Within r2SCAN, an additional Ar atom in a-Ru$_{50}$Ta$_{50}$ (mean over cells, at the most stable site) (remark: a most stable site has a host atom moved to another place, and a lower one may have been missed; a learned potential made the glass) is found to have a minimum Ar–host separation of 2.49 angstrom and a first-shell coordination number of Ar of 6.